First-principles data

- TaC in Fm-3m, Ni on C's site: optB86b-vdW on r2SCAN geometries (remark: not checked against measurements) solution energy of Ni relative to bulk Ni and diamond 2.31 eV
- gas-phase reaction Sb(OEt)3 → SbH(OEt)2 + MeCHO: ωB97M-V//PBE0-D3(BJ) (remark: not checked against measurements) molar enthalpy of reaction, Δ_rH_m, at 298 K 118.7 kJ/mol, ΔG$_{rxn}$ at 298 K and 1 bar 68 kJ/mol, ΔG$_{rxn}$ at 500 K and 1 bar 31 kJ/mol, ΔG$_{rxn}$ at 700 K and 1 bar -6 kJ/mol
- bare W(110) slab, reaction MoF6 → MoF5* + F* at a full inhibitor layer of bis(dimethylamino)dimethylsilane (bound by SiMe2(NMe2)2 → SiC4H12N* + C2H6N*; 1.3 per nm²), less one molecule per cell,, cell footprint 1.48 nm²: rev-vdW-DF2//r2SCAN+rVV10 (remark: not checked against measurements) ΔE$_{rxn}$ (separated reactants → adsorbed products) -4.96 eV
- Ir (iridium) in Fm$\bar{3}$m, freestanding (110) thin film (t = 1.09 nm), thickness: 8 atomic layers, top-side adsorbate: ordered Cl at 9.5 atoms/nm², temperature: 300 K, transport direction: [1$\bar{1}$0]: PBEsol + non-self-consistent spin-orbit coupling on rescaled r2SCAN geometries (remark: not checked against measurements; functionals differ widely on its moments; the adsorbed atoms are so close that they probably repel and overlap; for the clean film: a lower magnetic state may have been missed) ballistic conductance normalised by that of the bare film for the same transport direction 1.00
- free-standing rock-salt (Fm-3m) AlN(110) slab with 6 cation layers, unpassivated: r2SCAN+rVV10 (remark: not checked against measurements) mean bond length of surface nitrogen with 4 cation neighbours 1.97 Å, Bader partial charge averaged over surface nitrogen atoms bridging 4 cations -2.27 e
- baddeleyite-type hafnia, selenium-on-oxygen substitution, 3-coordinate O site, mean O–Hf bond length 2.08 Å, spin-only moments 0 μB (charge +4) and 1 μB (charge +3), charge +4 in a higher-lying local minimum: HISS (remark: it has rearranged away from the named sites; one charge is never the lowest (negative U)) total mass-weighted distortion ΔQ (+4/+3) 4.96 amu^½ Å, peak atomic displacement for the +4/+3 charge-state pair 0.51 Å
- Al in Fm-3m, open step along [11-2] on the (111) surface, unreconstructed, one layer high, from the vicinal (354) surface with terraces 11.4 Å wide: DFT-PBEsol (remark: the same calculation in r2SCAN+rVV10 missed its lab check) energy to form one repeat length of step edge 490 meV, step formation energy β per unit length 99.6 meV/Å
- unsupported (011) nanosheet comprising 16 cationic layers of m-Hf$_{0.5}$Zr$_{0.5}$O$_{2}$ (P21/c), alternating Hf/Zr atomic layers, clean surfaces: r2SCAN+rVV10 (remark: this method missed its lab check) relaxation of the metal-layer spacing d_7,8 compared with the bulk crystal (first layer on the side with the higher vacuum energy level) -0.1 %, relaxation of the metal-layer spacing d_8,9 compared with the bulk crystal (first layer on the side with the higher vacuum energy level) 0.1 %, relaxation of the metal-layer spacing d_9,10 compared with the bulk crystal (first layer on the side with the higher vacuum energy level) 0.0 %, relaxation of the metal-layer spacing d_10,11 compared with the bulk crystal (first layer on the side with the higher vacuum energy level) 0.2 %, relaxation of the metal-layer spacing d_11,12 compared with the bulk crystal (first layer on the side with the higher vacuum energy level) -0.6 %, relaxation of the metal-layer spacing d_12,13 compared with the bulk crystal (first layer on the side with the higher vacuum energy level) 0.9 %